compound, space group, system, theory, remark, ΔE_f [eV per atom], measured
rhombohedral Ag3PO3, "R3c, No. 161", -, PBE+D3, -, -0.82, -
GeWSe4, P2/m, -, rev-vdW-DF2, -, -0.24, -
rhombohedral Cr6PAs5, "R32, No. 155", -, SevenNet-l3i5 (machine-learned potential), -, -0.27, -
tetragonal BaCaTa2O6, "I-42m, No. 121", -, DFT-PBEsol, -, -2.93, -
tetragonal WMoO6, "P4mm, No. 99", -, DFT-PBE, -, -2.03, -
Hf3NbO8, Amm2, -, DFT (r2SCAN), doubtful: it includes the strain energy of another functional's geometry, -3.44, -
Ge2SbScTe5, P3m1, -, rev-vdW-DF2, -, -0.41, -
trigonal FeCoPt, "P3m1, No. 156", -, DFT (r2SCAN), doubtful: it includes the strain energy of another functional's geometry, -0.06, -
α-alumina, "R-3c, No. 167", -, SevenNet-l3i5 (machine-learned potential), -, -3.02, "formation enthalpy -1675 kJ/mol, or -3.4726 eV/atom (corundum, 298 K)"
rhombohedral LaLuAl2O6, "R32, No. 155", -, MACE-MPA-0 (machine-learned potential), -, -3.44, -
Cd2SeTe, -, two-dimensional crystal, DFT-PBEsol, -, -0.25, -
PbSiCSn, P3m1, -, PET-OMat-S (machine-learned potential), -, 0.64, -
Rb2NiGe2O6, C2221, -, PBE+U, -, -1.96, -
cubic InGa, "Pm-3m, No. 221", -, rSCAN, doubtful: it includes the strain energy of another functional's geometry, 0.11, -
rhombohedral LuAP, "R-3, No. 148", -, DFT-PBE, doubtful: it includes the strain energy of another functional's geometry, -3.10, -
AuIn4, Ccce, -, MACE-MPA-0 (machine-learned potential), -, -0.12, -